First-principles data

decomposition of surface-bound AlH2Br to surface-bound AlHBr and hydrogen adatom on W(110) | harmonic transition-state theory on RPBE//rev-vdW-DF2 | log10 k_fwd (s⁻¹) at 200 °C 12.9 | log10 k_fwd (s⁻¹) at 300 °C 12.9 | log10 k_fwd (s⁻¹) at 400 °C 12.9 | log10 kb (s⁻¹ per site, unit coverages) at 300 °C 11.1 | log10 of the reactive sticking coefficient at 300 °C 0.0
amorphous InGaZnO4, O atom (bonded to 2 Ga and 1 Zn; 2.69 Å from the defect) at interstitial H (charge -1; as H on metal; nearest metals Ga at 1.6 Å, Zn at 2.0 Å, Ga at 2.8 Å, In at 3.0 Å and Ga at 3.3 Å) | DFT (r2SCAN) (remark: not checked against measurements; a learned potential made the glass; usually not the lowest form at this charge; includes a lasting rearrangement of the glass; without the cell's charged background, about 0.2 eV higher per unit of positive charge; with the core hole its sign may differ) | initial-state ΔBE(O 1s) vs. the O mean in the defect-free film 0.07 eV | O 1s BE shift (initial state only, same atom, defective minus pristine) -0.02 eV
neutral aqueous hydrolysis of Sc(OH)2(H2O)–NHSc(OH)2(H2O) (a cluster mimicking ScN) at the Sc–N bond, 3 further explicit waters, in pure water, hydrolysis | ωB97M-V/SMD//B3LYP-D4 (remark: this method missed its lab check; includes the metal's uptake of water; the metal may hold too few waters; forms with a further bridge, which can be much lower, were left out) | electronic energy of the reactant complex relative to the isolated reactants -143.1 kJ/mol | electronic energy of the transition state relative to the separated reactants (Sc-N breaks and H transfer) -92.4 kJ/mol | electronic energy of the post-reaction complex with respect to the separated reactants -181.8 kJ/mol
HfZrO4 (hafnium zirconium oxide) in Pc, #7, substitutional manganese impurity at the hafnium site, net spin 2 μB at charge +1 and 3 μB at charge 0 | DD-r2SCAN (remark: the spin is unsure; may be a broken-symmetry spin state; the host also self-traps holes; from an extrapolated curve; such barriers missed their lab check, and real ones can be far lower) | classical barrier to hole trapping by the defect in charge state 0, from configuration-coordinate curves 0.00 eV
the gas-phase dissociation CaI⁻ → Ca + I⁻ | ωB97M-V//ωB97X-D3(BJ) (remark: not checked against measurements) | fragmentation energy at 0 K 1.05 eV
adsorbate-free β-Si3N4(0001), reacted SiMe3Cl (split into C3H8Si (on N and Si), H (on N) and Cl (on Si)), coverage 0.67 per nm² | r2SCAN on r2SCAN+rVV10 geometries (remark: the surface is metastable, as it has a lower form; other products may be lower) | ΔE_vac relative to the adsorbate-free surface -0.43 eV
non-crystalline SiO2 with 4.1 surface OH groups per square nanometer, reaction [C6H4N3]* + Ru(EtCp)2 → EtCp* + [C6H4N3]Ru(EtCp) (Ru(EtCp)2 = bis(ethylcyclopentadienyl)ruthenium) at a full inhibitor layer of benzotriazole (bound by benzotriazole + OH* → C6H4N3* + H2O; 2.1 per nm²), 1.45 nm² cell, gas at 10 Pa | transition-state theory on HSE06-D3(BJ)//r2SCAN+rVV10 (remark: not checked against measurements; a higher saddle may lie on the way; from a constrained structure, not a true saddle; one patch of a glass that a learned potential made; the slab has a lower form; with estimated vibrations) | log10(r_net / s⁻¹) per site at 150 °C, competing reactions neglected -48.0 | log10(r_net / s⁻¹) per site at 250 °C, competing reactions neglected -39.5 | log10(r_net / s⁻¹) per site at 350 °C, competing reactions neglected -33.7
aqueous conversion of [Co(H3SiO4)(H2O)5]²⁺ (octahedral, singlet, ligand bound by 1 O, protonated at O ×3) to [Co(H3SiO4)(H2O)5]²⁺ (octahedral, quintet, ligand bound by 1 O, protonated at O ×3), ligand, in any protonation state: silicate | ωB97M-V/SMD//B3LYP-D4 with no outer waters (remark: not checked against measurements) | change in standard Gibbs free energy at 25 °C 7.7 kJ/mol